Simulation summary

## VNi (P4/nmm), Co substituting for Ni, 1 in 16
r2SCAN+rVV10 results
density of states within about 0.4 eV of the Fermi level: 0.836 states/eV per atom

## MgHf3Pt2 (Pmc21)
PBEsol results
density of states within about 0.4 eV of the Fermi level: 0.673 states/eV per atom